{"formula": "As4Se3", "sg": "R-3m", "xc": "rev-vdW-DF2", "B0 [GPa]": 48}
{"formula": "MoSi2-type Au2Al", "sg": "I4/mmm", "case": "+0.5% biaxial strain in the (001) plane", "xc": "SOGGA", "min. optical phonon freq. at Γ (imag. as negative) [cm-1]": 97.94}
{"formula": "Ca₂LaS₃", "sg": "P-3m1", "xc": "DFT-PBEsol", "E_f [eV atom⁻¹]": -2.2}
{"formula": "Ga₂Al₅As₅P₂", "sg": "R3m", "xc": "DFT (r2SCAN)", "min. optical phonon freq. at Γ (imag. as negative) [cm-1]": 43.27, "mean phonon thermal conductivity κph at a temperature of 300 K [W/m·K]": 54.79, "phonon thermal conductivity κph in the plane normal to c at 300 K [W/m·K]": 59.18, "c-axis phonon thermal conductivity κph at T = 300 K [W/m·K]": 46.00, "lattice thermal conductivity (κxx + κyy + κzz)/3 at 300 K with one isotope per element [W/m·K]": 55.69}
{"formula": "Al₆PAs₅", "sg": "C222", "case": "under biaxial strain of +1.5% in the (001) plane, other dimensions fixed", "xc": "GFN1-xTB (tight binding)", "energy difference ΔE with respect to the unstrained lattice [meV per atom]": 4.280, "average in-plane stress (tensile positive) [GPa]": 2.042}
{"formula": "BaCa", "sg": "Cmmm", "case": "in the unit cell of BaSr", "xc": "DFT-PBEsol", "min. optical phonon freq. at Γ (imag. as negative) [cm-1]": 34.64, "λep": 0.321, "electron mean free path at 300 K [nm]": 6.551}
{"formula": "W₄Rh", "sg": "R-3m", "xc": "DFT-PBEsol", "electron-phonon resistivity at 300 K [μΩ cm]": 47}
{"formula": "ZrRuSi₂", "sg": "R-3m", "xc": "MS2", "volume per atom [Å³/atom]": 16}
{"formula": "α-CsPbCl₃", "xc": "SevenNet-0 (machine-learned potential)", "min. optical phonon freq. at Γ (imag. as negative) [cm-1]": 20.58}
{"formula": "Al₂Ga₂TeSe₂S", "sg": "Pm", "xc": "MS2", "remark": "doubtful: it includes the strain energy of another functional's geometry", "mixing energy relative to Ga₄TeSe₂S and Al₄TeSe₂S in the Pm structure [meV per atom]": -20.14}
{"formula": "AgSi", "sg": "P2₁/m", "case": "in the unit cell of MgSi", "xc": "hybrid DFT (HSE06)", "computed energy gap [eV]": 0.0}
{"formula": "BaPdZn₂", "sg": "R-3m", "case": "under biaxial strain of +3.6% in the (0001) plane, other dimensions fixed", "xc": "hybrid DFT (HSE06)", "mean density of states in a window of roughly ±0.2 eV centred on EF [states/eV per atom]": 0.482, "average Fermi velocity [10⁵ m/s]": 6.223, "energy difference ΔE with respect to the unstrained lattice [meV per atom]": 26.45, "average in-plane stress (tensile positive) [GPa]": 4.429}